Computed values

When PbHg4Se5 (space group I4/mmm) (at 3 GPa) is calculated with DFT-PBE, the atomic volume is 24.3 Å³/atom.